[r2SCAN+rVV10] orthorhombic RbMgNpTe3 (#63): band centre from the valence band top (filled shells, Te 5s) = -10.86 eV, electrons per atom (filled shells, Te 5p) = 4.8, band centre from the valence band top (filled shells, Te 5p) = -2.45 eV
[r2SCAN+rVV10] orthorhombic Y2S2BrCl (#25): band centre from the valence band top (filled shells, Cl 3p) = -2.44 eV
[r2SCAN+rVV10] monoclinic BaGaSb3 (#9): band centre from the valence band top (filled shells, Sb 5s) = -8.68 eV, electrons per atom (filled shells, Sb 5p) = 3.6, band centre from the valence band top (filled shells, Sb 5p) = -2.15 eV
[r2SCAN] monoclinic Ag2AsS2 (#7): band centre from the valence band top (filled shells, S 3p) = -3.83 eV
[r2SCAN+rVV10] CsCuHfTe3 (P21/m): band centre from the valence band top (filled shells, Te 5s) = -11.52 eV, electrons per atom (filled shells, Te 5p) = 4.7, band centre from the valence band top (filled shells, Te 5p) = -3.00 eV
[r2SCAN+rVV10] monoclinic BaSb2S4 (#9): band centre from the valence band top (filled shells, S 3p) = -2.20 eV
[r2SCAN+rVV10] trigonal Gd2H2ICl3 (#156): band centre from the valence band top (filled shells, I 5p) = -1.66 eV, electrons per atom (filled shells, Cl 3p) = 5.4, band centre from the valence band top (filled shells, Cl 3p) = -3.33 eV
[r2SCAN+rVV10] monoclinic Cs2NaTl3Cl6 (#12): band centre from the valence band top (filled shells, Cl 3p) = -1.41 eV